DFT results

## HfVN2 (P-6m2)
DFT (PBEsol) results
enthalpy of formation: -1.39 eV per atom

## SnSi4Ge5 (R3m), +0.8% uniaxial strain along [0001]
DFT (PBEsol) results
mean ε_trans: -0.164 %

## Heusler TiFe2Sn, shear strain of +2.25% between the [001] and [110] directions
PET-OMat-S+D3(BJ) (machine-learned potential) results
E(ε) − E(0): 2.520 meV per atom
τ: 2.711 GPa

## Mg2PBr (P3m1)
SevenNet-l3i5 (machine-learned potential) results
volume per atom: 23.1 Å^3/atom